Calculated properties

## cubic La2O3, Pd replacing La (Pd_{La}), on the 8a site with 6 O neighbours at a mean 2.45 Å, with the pure elements as reservoirs
r²SCAN with HSE06 band edges results
remark: not checked against measurements
formation energy (EF = Eg/2): 9.36 eV
most stable charge state with the Fermi level at midgap: -1 e

## cubic InAl3As4 [P-43m], Na at an interstitial site (Na_{i}), an ordered alloy, with the pure elements as reservoirs
rev-vdW-DF2 with HSE06 band edges results
remark: a lower state may be missing; not checked against measurements
formation energy (EF = Eg/2): 0.73 eV
most stable charge state with the Fermi level at midgap: 1 e